RPBE gives intermetallic Fe5Pt2 in I4/mmm, tetragonal (pH: 0, face: (0 0 1)) a RPBE adsorption potential U_ads(H*) of 0.10 V, a RPBE-calculated H* electrosorption valency of 1, a DFT-RPBE potential for formation of adsorbed OH of 0.77 V and an electrosorption valency of OH (RPBE) of -1.